DFT results

NbVO5 (space group Pnma), interstitial Li
functional: DFT-r2SCAN
V(host + one Li atom) − V(host): -7.3 Å3
M_tot(host cell + one Li atom) − M_tot(host cell): 0.00 Bohr magnetons

SnMg25Se27 (space group Cm), Li interstitial
functional: r²SCAN+rVV10
V(host + one Li atom) − V(host): 15.6 Å3
M_tot(host cell + one Li atom) − M_tot(host cell): 0.95 Bohr magnetons